DFT results

Al2O3(0001) (α phase, clean surface), Cl atom (bonded to P; one of 3 alike) of intact adsorbed PCl3, coverage 0.73 per nm²; HSE06 ΔSCF on r2SCAN+rVV10 geometries (remark: its lab check passed, but had no case like this; at best metastable, as a reacted form is lower; less sure, as electrons probably drifted into a level that the hole pulls down); binding energy Eb of the chlorine 2p3/2 level with respect to the vacuum level of the surface without adsorbates (calibrated to one measured line) 206.38 eV
clean m-ZrO2(-111), Cl atom (in Cl5W; bonded to W, and to Zr of the surface; one of 2 alike) of reacted WCl6 (split into Cl5W (on O and Zr) and Cl (on Zr)), coverage 0.75 per nm²; PBEsol ΔSCF on r2SCAN+rVV10 geometries (remark: its lab check passed, but had no case like this; other products may be lower; less sure, as electrons probably drifted into a level that the hole pulls down); binding energy Eb of the chlorine 2p3/2 level with respect to the vacuum level of the surface without adsorbates (calibrated to one measured line) 204.40 eV